Calculated properties

HSE06 on r2SCAN+rVV10 geometries gives wurtzite-structure GaN containing 8.33 at.% calcium and 8.33 at.% titanium relative to total cations ((0001) thin film under +2% biaxial strain, one quasirandom Ga₄₀Ca₄Ti₄N₄₈ supercell) (remark: this method missed its lab check) a computed electronic band gap (counting any defect levels) of 2.9 eV. HSE06 on r2SCAN+rVV10 geometries gives Si-doped monoclinic ZrO₂ (P21/c) with 18.8% of cation sites substituted (0 GPa, Zr₂₆Si₆O₆₄ quasirandom supercell, single configuration) (remark: not checked against measurements; the monoclinic phase is strongly distorted; a more distorted form of the stress-free monoclinic phase is lower) a computed electronic band gap (counting any defect levels) of 4.9 eV.